formula & system & theory & remark & result \\
\hline
gas-phase proton-transfer reaction Al(CH$_3$)(OH)$_2$ + H$_2$O → Al(OH)$_3$ + CH$_4$ & - & ωB97M-V//ωB97X-D3(BJ) & - & Eckart tunneling coefficient of the highest-lying transition state at 100 °C 1.2; Eckart tunneling coefficient of the highest-lying transition state at 200 °C 1.1; Eckart tunneling coefficient of the highest-lying transition state at 300 °C 1.1; Eckart tunneling coefficient of the highest-lying transition state at 400 °C 1 \\
the gas-phase ligand exchange Sn(CH3)4 + SiH2Cl2 → Sn(CH3)3Cl + SiH2ClCH3 & - & ωB97M-V//ωB97X-D3(BJ) & - & Eckart tunneling coefficient of the highest-lying transition state at 100 °C 1; Eckart tunneling coefficient of the highest-lying transition state at 200 °C 1; Eckart tunneling coefficient of the highest-lying transition state at 300 °C 1; Eckart tunneling coefficient of the highest-lying transition state at 400 °C 1 \\
gas-phase proton-transfer reaction Rh(CH$_3$O)F$_5$ + CH$_3$OH → Rh(CH$_3$O)$_2$F$_4$ + HF & - & ωB97M-V//ωB97X-D3(BJ) & - & Eckart transmission coefficient κ of the highest transition state at 100 °C on the quartet path 1; Eckart transmission coefficient κ of the highest transition state at 200 °C on the quartet path 1; Eckart transmission coefficient κ of the highest transition state at 300 °C on the quartet path 1; Eckart transmission coefficient κ of the highest transition state at 400 °C on the quartet path 1 \\
gas-phase protolysis NiCp2 + CH3SH → Ni(CH3S)Cp + CpH & - & ωB97M-V//ωB97X-D3(BJ) & - & Eckart tunneling coefficient of the highest-lying transition state at 100 °C 1.6; Eckart tunneling coefficient of the highest-lying transition state at 200 °C 1.3; Eckart tunneling coefficient of the highest-lying transition state at 300 °C 1.2; Eckart tunneling coefficient of the highest-lying transition state at 400 °C 1.2 \\
homogeneous gas reaction in which W(CH$_3$)$_6$ and AlH$_3$ swap ligands to yield WH(CH$_3$)$_5$ and AlH$_2$(CH$_3$) & - & ωB97M-V//ωB97X-D3(BJ) (ωB97X-V for some structures) & - & Eckart tunneling coefficient of the highest-lying transition state at 100 °C 1; Eckart tunneling coefficient of the highest-lying transition state at 200 °C 1; Eckart tunneling coefficient of the highest-lying transition state at 300 °C 1; Eckart tunneling coefficient of the highest-lying transition state at 400 °C 1 \\
the gas-phase reaction Mo(MeCp)(CO)2(NO) + Si(NH2)4 → Mo(NHSi(NH2)3)(CO)2(NO) + MeCpH & second reactant: a molecular model of an amino group; surface modeled: silicon nitride; MeCpH: 1-methylcyclopentadiene & ωB97M-V//ωB97X-D3(BJ) (ωB97X-V for some structures) & another of the model's groups binds in the highest saddle, which may lie too low & Eckart tunneling coefficient of the highest-lying transition state at 100 °C 1; Eckart tunneling coefficient of the highest-lying transition state at 200 °C 1; Eckart tunneling coefficient of the highest-lying transition state at 300 °C 1; Eckart tunneling coefficient of the highest-lying transition state at 400 °C 1 \\
the gas-phase addition Mo((CH3)3CN)2Cl2 + BCl3 → Mo(BCl2NC(CH3)3)((CH3)3CN)Cl3 & - & ωB97M-V//ωB97X-D3(BJ) & - & Eckart tunneling coefficient of the highest-lying transition state at 100 °C 1; Eckart tunneling coefficient of the highest-lying transition state at 200 °C 1; Eckart tunneling coefficient of the highest-lying transition state at 300 °C 1; Eckart tunneling coefficient of the highest-lying transition state at 400 °C 1 \\